Computed values

| formula | space group | system | method | remark | formation energy per atom [eV atom⁻¹] |
|---|---|---|---|---|---|
| AuSr$_{2}$N | R3m, No. 160 | - | vdW-DF3-opt2 | doubtful: it includes the strain energy of another functional's geometry | -0.77 |
| ordered InP$_{0.2}$As$_{0.8}$ | Imm2, No. 44 | - | r²SCAN | - | -0.39 |
| CuSmSi | P6$_{3}$/mmc, No. 194 | - | PET-OMat-S (machine-learned potential) | - | -0.65 |
| Hf$_{4}$SiP | P4/mcc, No. 124 | - | PET-OMAD-S (machine-learned potential) | - | -0.93 |
| Ga$_{4}$AlBN$_{4}$Bi$_{2}$ | Cm, No. 8 | - | optB88-vdW | - | -0.10 |
| Ga$_{2}$La$_{2}$Te$_{2}$SeS | Pm, No. 6 | - | PET-MAD-S 1.6+D3(BJ) (machine-learned potential) | - | -1.43 |
| Ba$_{4}$TeI$_{4}$ | C2/m, No. 12 | - | HSE06 | doubtful: it includes the strain energy of another functional's geometry | -1.83 |
| MnAl5 | P6322 | - | HSE06 | doubtful: it includes the strain energy of another functional's geometry | 0.21 |
| η-Ta$_{2}$N$_{3}$ | Pnma, No. 62 | - | PET-OMAD-S (machine-learned potential) | - | -1.27 |
| Sn$_{2}$MgCa$_{2}$BaO$_{8}$ | P$\bar{3}$, No. 147 | - | LDA | doubtful: it includes the strain energy of another functional's geometry | -2.69 |
| CaHf3N4 | P63/mmc | - | SevenNet-l3i5 (machine-learned potential) | - | -1.69 |
| PtLaMg$_{2}$ | Cmcm, No. 63 | - | r²SCAN+SOC | doubtful: it includes the strain energy of another functional's geometry | -0.74 |
| RhBa$_{3}$ | Cmcm, No. 63 | - | HSE06 | doubtful: it includes the strain energy of another functional's geometry | -0.20 |
| Pb$_{4}$CaTe$_{4}$Se | I4/m, No. 87 | - | SG4 | doubtful: it includes the strain energy of another functional's geometry | -0.62 |
| MoTaAs3 | C2/m | - | r²SCAN | - | -0.34 |
| SnLaO | P4/nmm, No. 129 | - | r²SCAN | - | -2.36 |
| Cu$_{3}$Ca | R$\bar{3}$m, No. 166 | - | r²SCAN | - | -0.07 |
| NbSe$_{5}$ | Cmcm, No. 63 | nanosheet, 1L | PET-OMAD-S (machine-learned potential) | doubtful: it includes the strain energy of another functional's geometry | -0.46 |
| AgPd$_{3}$Ca$_{2}$ | R$\bar{3}$m, No. 166 | - | BLYP | doubtful: it includes the strain energy of another functional's geometry | -0.71 |
| SnGe$_{5}$Se$_{12}$ | C2, No. 5 | - | PET-OMat-S+D3(BJ) (machine-learned potential) | - | -0.23 |
| GaAg$_{6}$Au$_{5}$ | Immm, No. 71 | - | HSE06 | doubtful: it includes the strain energy of another functional's geometry | -0.07 |
| In$_{3}$BiTe$_{6}$ | P2$_{1}$/m, No. 11 | nanosheet, 1L | LDA | doubtful: it includes the strain energy of another functional's geometry | -0.17 |
| Mg3RhCu2 | P-3m1 | - | r²SCAN | - | -0.22 |
| ZrNbMo | Imma | - | MACE-MPA-0 (machine-learned potential) | - | -0.08 |
| RbNaPb2SbAs | Cm | - | LDA | - | -0.30 |
| ScNi5Ga7 | Imm2 | - | SevenNet-0 (machine-learned potential) | - | -0.45 |
| BaMg2Au | R3m | - | PET-OMAD-S (machine-learned potential) | - | -0.34 |
| Sc3CoRh2Pt6 | C2/m | - | r²SCAN | doubtful | -0.95 |
| Ca$_{7}$SrN$_{4}$H$_{4}$ | R3m, No. 160 | - | PBEsol | - | -0.87 |
| BaSrAgSbO6 | I-4 | - | r²SCAN | - | -1.90 |
| Sn$_{2}$Pb$_{4}$Te$_{3}$Se$_{3}$ | C2/m, No. 12 | - | PBEsol | - | -0.40 |
| Mg3Cd3SSe5 | Cm | - | PBEsol | - | -0.90 |